compound; case; method; remark; shortest distance from the molecule's H to the surface's Mo [Å]; elongation of the molecule's most stretched H-H bond on adsorption [%]; net Bader charge of the adsorbed molecule [e]
bare Mo(110); "H2 adsorbed on a full inhibitor layer of methoxytrimethylsilane (bound by SiMe3(OMe) → SiC4H11O* + ½ H2; 2.6 per nm²), 1.54 nm² cell"; r2SCAN+rVV10; the adsorbed molecule has a nearly broken bond; 1.85; 24; -0.26